Calculated properties

Crystal; Case; Functional; Remark; In 3d5/2 BE shift from the substrate signal [eV]
bare bixbyite In2O3(111); "surface In atom (bonded to 5 O, and to Cl of the adsorbate; 0.8 Å below the adsorbate-free surface's top heavy atom) beside reacted HfCl4 (split into Cl3Hf (on In and O) and Cl (on In)), coverage 0.56 per nm²"; PBEsol ΔSCF on r²SCAN+rVV10 geometries; "its lab check passed, but had no case like this; other products may be lower"; -0.05
clean InP(110); "surface In atom (bonded to 3 P, and to O of the adsorbate; 0.5 Å below the adsorbate-free surface's top heavy atom) beside intact adsorbed RuO4, coverage = 0.68/nm2"; HSE06 ΔSCF on r²SCAN+rVV10 geometries; "its lab check passed, but had no case like this; partly dissociated, with a bond stretched by over 18%; at best metastable, as a reacted form is lower"; 0.29